crystal; symmetry; case; method; remark; result
gaseous SiMeBr2⁺; -; singlet, cation of: dibromo(methyl)silicon; ωB97X-D3(BJ); -; "interatomic distance d(Si-C) 1.819 Å; Si(center)–Br(ligand) distance 2.110 Å; bromine–silicon–bromine angle 118 °; ∠Br–Si–C 121 °"
InGaZnO4 (amorphous); -; "O atom (bonded to 1 In, 1 Ga and 2 Zn; 3.39 Å from the defect) at an O vacancy holding two H (charge +2; as one H on metal and a hydroxyl; the missing O was bonded to 1 In and 2 Ga; nearest metals Ga at 1.9 Å, Ga at 2.1 Å, In at 2.3 Å, Zn at 2.9 Å and Zn at 3.1 Å)"; DFT (r2SCAN); "such values missed their lab check; a learned potential made the glass; includes a lasting rearrangement of the glass"; "C_Q (e²qQ/h) of ¹⁷O -1.84 MHz; quadrupolar asymmetry 0.31"
an isolated pair of neutral Au and Bi atoms; -; lowest electronic state found, classical scattering by the repulsive part of the potential, Bi striking Au at rest, by laboratory energy; scalar-relativistic r2SCAN; not checked against measurements; "nuclear stopping cross section at 206 eV 642 eV Å²; nuclear stopping cross section at 618 eV 1300 eV Å²; nuclear stopping cross section at 2061 eV 2550 eV Å²; nuclear stopping cross section at 6183 eV 4400 eV Å²"
pseudomorphic Ni on Os(0001); -; -; rev-vdW-DF2; the same calculation in r2SCAN+rVV10 missed its lab check on wetting; "ΔE per atom for adding monolayer 1 from unstrained bulk metal (< 0 for wetting) -0.18 eV; energy per atom to add ML 2, referenced to strain-free bulk metal 0.23 eV; energy per atom to add ML 3, referenced to strain-free bulk metal 0.24 eV; Δγ = (E_ML/sub − E_sub − N E_bulk)/A -0.44 J/m2; subsurface burial energy of the first monolayer, per atom (negative if burial is favored) 0.68 eV"
La2Rh2Cd; P4/mbm; r2SCAN structure; r2SCAN+SOC; -; "Sharvin conductance per unit area through the (001) plane 0.361 ×10¹⁵ S/m²; Sharvin conductance per unit area through the (100) plane 0.279 ×10¹⁵ S/m²; Sharvin conductance per unit area through the (110) plane 0.267 ×10¹⁵ S/m²; Sharvin conductance per unit area through the (101) plane 0.347 ×10¹⁵ S/m²; Sharvin conductance per unit area through the (111) plane 0.337 ×10¹⁵ S/m²"
a Si dangling bond (backed by two Si and one O) near the interface of SiO2 on Si(001) (model 3); -; 0.7 Å into the Si from interface 2, total charge 0, reaction: Si• + H2 → Si-H + H; LC-ωPBE; "one path at one site in one model; the released atom ends up bonded, not free; the same calculation in HSE06 missed its lab check"; "IS energy referenced to the separated reactants, neutral dangling bond and gas-phase H2 0.58 eV; E_TS relative to neutral DB + H2(g) 1.33 eV; energy change from the isolated neutral dangling bond and gaseous H2 to the final state 0.58 eV; reaction energy from isolated reactants to isolated products 1.09 eV"
a shorted capacitor of polar (Pca21) Hf0.5Zr0.5O2 (001) between Mo(110) electrodes; -; 8 cation planes thick, ordered alloy, bcc Mo strained to fit the film, abrupt single-domain model, polarization counted from cubic fluorite, with 1/6 O removed for each outermost cation at its top interface, polarized toward the top interface, at the interface that the polarization points away from; r2SCAN+rVV10; not checked against measurements; "N_contacts/A for Hf(film)–Mo(electrode) 12.6 per nm²; minimum distance between Hf in the film and Mo in the electrode 2.95 Å; mean contact distance d(Hf_film–Mo_electrode) 3.41 Å"
[Y(OH)2(H2O)5]+ in aqueous media; -; capped octahedral, singlet; ωB97M-V/SMD//B3LYP-D4 with no outer waters; -; "Y–OH Wiberg bond index (min) 0.66; max. WBI(Y–OH) 0.68; lowest Y–OH2 Wiberg bond index 0.26; max Wiberg BO for Y–aqua bonds 0.29"
gaseous GaCl3(OH2)⁺; -; doublet, cation of: aquatrichlorogallium; ωB97X-D3(BJ); -; "charge on the Ga atom from Hirshfeld population analysis (HPA) 0.56 e; lowest net atomic charge on Cl from Hirshfeld population analysis -0.08 e; highest net charge on an individual chlorine atom from Hirshfeld population analysis 0.08 e; Hirshfeld charge on the aqua ligand 0.37 e; unpaired spin population on gallium from Hirshfeld analysis 0.01; lowest Hirshfeld atomic spin density among the Cl atoms 0.00"
Pca2₁ Hf0.5Zr0.5O2 with 3.12% Ti on the cation sites; -; stress-free, one quasi-random Zr16Hf15TiO64 cell; r2SCAN+rVV10; -; "mean Born effective charge on Ti atoms 5.21 e; mean Born effective charge on Hf atoms 5.27 e; mean Born effective charge on Zr atoms 5.34 e; mean Born effective charge on O atoms -2.65 e"
a-HfO2-coated a-InGa3Zn2O8; -; "In atom (bonded to 3 O at 2.08 to 2.16 Å and 1 N at 2.16 Å; bonded to the added N; 6.0 Å into the amorphous InGa3Zn2O8 from the interface) at an O vacancy with added N (charge -1; 6.2 Å into the amorphous InGa3Zn2O8 from the interface) in a stack"; PBEsol ΔSCF on HSE06 geometries; "atoms' shifts narrowly missed their lab check; one small model of the interface; includes a wider rearrangement of the stack"; "In 3d CLS vs. mean BE inside defect-free a-InGa3Zn2O8 -0.06 eV; initial-state In 3d CLS vs. the mean line of the defect-free a-InGa3Zn2O8 interior 0.07 eV; final-state term in ΔE_B(In 3d), taking the interior mean of the defect-free amorphous InGa3Zn2O8 as zero -0.13 eV"
amorphous In-Ga-Zn oxide (In:Ga:Zn = 2:1:1); -; "In atom (with a share of the trapped electrons; neighbours O at 2.18, 2.27, 2.27, 2.30 and 2.37 Å; nearest metal In at 3.07 Å; 2.76 Å from the defect) at interstitial H (charge -1; as a hydroxyl; nearest metals Ga at 2.5 Å, Ga at 2.6 Å, In at 2.8 Å, Ga at 3.1 Å and Ga at 3.1 Å)"; DFT (r2SCAN); "not checked against measurements; a learned potential made the glass; it may ionize in a larger cell; metals trap two of the electrons, and in HSE06 such forms are almost never as stable as charge +1; includes a lasting rearrangement of the glass; without the cell's charged background, about 0.2 eV higher per unit of positive charge; with the core hole its sign may differ"; "initial-state In 1s binding energy relative to the average for indium in the defect-free film 0.38 eV; initial-state contribution to the In 1s binding energy shift, referenced to the same atom with no defect present 0.07 eV"
A-type lanthanum oxide; -; interstitial hydrogen, net spin 1 μB at charge 0 and 0 μB at charge -1, in a metastable form at charge 0; HISS; "one charge is never the lowest (negative U); the host also self-traps holes; such values missed their lab check"; 0 K emission peak width (FWHM) for capture of a VBM hole by the -1 charge state 0.49 eV
gas-phase dissociative electron attachment e⁻ + SiMe2(vinyl) → SiMe2 + C2H3⁻; -; -; r2SCAN-D4//ωB97X-D3(BJ); not checked against measurements; thermochemical threshold at 0 K 2.79 eV
Ru(CH3NC(CH3)NCH2)(Me-amd) adsorbed on Ru/Si-terminated CsCl-type RuSi(110); -; Me-amd: N,N'-dimethylacetamidinate; rev-vdW-DF2; this method missed its lab check; formation energy ΔE_f with respect to solid ruthenium and gaseous CH4, NH3 and H2 7.99 eV
clean germanium (001) surface with a 2×1 reconstruction; -; reaction Si2H6(g) → Si2H5* + H* (dissociative adsorption) at the two atoms of one dimer (bare Ge and bare Ge), 2.56 nm² cell; HSE06-D3(BJ)//r2SCAN+rVV10; not checked against measurements; "binding energy before reaction (negative if bound) -0.75 eV; reaction energy with the separated reactants as the zero of energy, to the product -1.95 eV"
bare, unpassivated (110) NiAl; -; W atom (bonded to 6 F, and to Ni of the surface) of intact adsorbed WF6, coverage 1.08 per nm²; RPBE ΔSCF on r2SCAN+rVV10 geometries; "its lab check passed, but had no case like this; partly dissociated, with a bond stretched by over 18%; may be in another magnetic state; its calibration, in a metal, may not carry over; at best metastable, as a reacted form is lower; less sure for a transition metal in a compound"; E_B(W 4f7/2) (E_F = 0, calibrated to one experimental line) 33.73 eV
Mo; Im-3m; Ir on Mo's site; DFT (r2SCAN); the same calculation in PBEsol missed its lab check; "relaxation volume -1.5 Å³; strain derivative of the formation energy under tensile biaxial strain in the (110) plane 29 meV/%; strain derivative of the defect formation energy under uniaxial tension along [100] 13 meV/%"
α-silicon nitride; P31c, No. 159; substitutional vanadium on the silicon site, on the 6c site with 4 N neighbours at a mean 1.74 Å; r2SCAN with HSE06 band edges; "such peaks were too low in GaN; this method missed its lab check on levels"; E_em (radiative h⁺ capture, initial charge -1) 2.35 eV
an isolated pair of neutral He and N atoms; -; lowest electronic state found; scalar-relativistic r2SCAN; -; "ε_HOMO(R = 0.6 Å) -7.34 eV; ε_HOMO(R = 0.7 Å) -6.98 eV; ε_HOMO(R = 0.8 Å) -6.66 eV; ε_HOMO(R = 0.9 Å) -6.40 eV; ε_HOMO(R = 1 Å) -6.21 eV; ε_HOMO(R = 1.1 Å) -6.08 eV"
a-HfO2 with a surface OH coverage of 6.7 per nm²; -; "reaction O-H* + HfCl4 → O-HfCl3* + HCl at a full inhibitor layer of butanethiol (bound by BuSH + OH* → C4H9S* + H2O; 3.3 per nm²), less one molecule per cell,, 1.19 nm² cell"; HSE06-D3(BJ)//r2SCAN+rVV10; "not checked against measurements; an unconfirmed saddle; one patch of a glass that a learned potential made"; "apparent barrier (transition state vs. separated reactants) -1.01 eV; activation barrier from the adsorbed state 0.92 eV; TS energy on the inhibited surface relative to that on the uninhibited surface, each at its best site 0.76 eV"
amorphous oxide with a metal composition of In:Ga:Zn = 1:1:4; -; "Zn atom (bonded to 4 O; 2.50 Å from the defect) at interstitial H (charge +1; as a hydroxyl; nearest metals Ga at 2.5 Å, Zn at 2.5 Å, Zn at 2.5 Å, Zn at 2.6 Å and Zn at 2.9 Å)"; LAK on r2SCAN geometries; "such values missed their lab check; a learned potential made the glass"; C_Q(⁶⁷Zn) -16.2 MHz
Al(CH2CHCH2)_ads → Al_ads + CH2CHCH2_ads on Al/Rh-terminated RhAl(110); -; -; r2SCAN+rVV10//rev-vdW-DF2; the same calculation in rev-vdW-DF2 missed its lab check; activation barrier relative to the adsorbed reactant 0.66 eV
half-Heusler MgNiBi; -; -; r2SCAN+SOC; not checked against measurements; Drude plasma frequency squared, (ħω_p,D)² 25.7 eV²